Simulation summary

CuRuCo2 (P-6m2, hexagonal)
functional: MACE-MPA-0 (machine-learned potential)
minimum optical phonon frequency ω_min at the Γ point (imaginary modes negative): 91.72 1/cm

AlTh (Cmcm, orthorhombic), +2.4% [100] uniaxial strain
functional: DFT-PBEsol
minimum optical phonon frequency ω_min at the Γ point (imaginary modes negative): 76.52 1/cm

SiSn (Pmma), -2.4% biaxial strain in the (001) plane
functional: optB86b-vdW
remark: doubtful
minimum optical phonon frequency ω_min at the Γ point (imaginary modes negative): 12.63 1/cm

ordered InSb0.25P0.75 (P-43m, cubic), +1.6% isotropic strain within the (001) plane
functional: PET-OMat-S (machine-learned potential)
minimum optical phonon frequency ω_min at the Γ point (imaginary modes negative): 55.05 1/cm